With HSE06, we obtain for the Ga–vacancy complex (Ga_Ti–V_O) in rutile TiO₂ (charge +2, spin 1/2, about C1 symmetry, nucleus: Ti with 6 O at 1.87 to 2.14 Å, 2.14 Å from the atom with the most spin) a principal ⁴⁷Ti hyperfine value (smallest in size) of 2.65 MHz, a principal ⁴⁷Ti hyperfine value (middle in size) of 3.02 MHz, a principal ⁴⁷Ti hyperfine value (largest in size) of 3.21 MHz and a core-polarization part of the isotropic ⁴⁷Ti hyperfine coupling of -0.97 MHz.